First-principles data

TaAlSi, (0001) film, about 11 Å thick, with In for the outermost Al | LDA | work function: 4.42 eV
Y10Ga3As3 (P-62m) | HSE | density of states within about 0.4 eV of the Fermi level: 0.458 states/eV per atom
padmaite (PdBiSe), neutral interstitial H, 24-atom supercell, referenced to the pure elements | optB88-vdW (remark: doubtful: it includes the strain energy of another functional's geometry) | formation energy: 0.90 eV
Heusler NbNi<sub>2</sub>Ga(110) slab (#225), slab thickness = 6.3 Å | GGA-PBEsol | density of states within about 0.2 eV of the Fermi level: 0.938 states/eV per atom
NbV2C (Cmcm), (010) surface, 4.4 Å film | r²SCAN | surface energy: 2.98 J/m2
IrNi<sub>3</sub>Si<sub>4</sub> (#146), neutral Si vacancy defect (next to 2 Ir, 5 Ni and 6 Si), calculated in a cell of 32 atoms | GGA-PBEsol | density of states within about 0.4 eV of the Fermi level: 0.335 states/eV per atom
In<sub>2</sub>TeS (#160), two-dimensional crystal, 3-layer | HSE06+D3 (remark: doubtful) | electron affinity: 5.17 eV
MgCdZn<sub>6</sub>S<sub>8</sub> (#111), neutral S vacancy defect (next to 1 Mg and 3 Zn), 32-atom supercell, referenced to the pure elements | SCAN+rVV10 (remark: doubtful: it includes the strain energy of another functional's geometry) | formation energy: 4.33 eV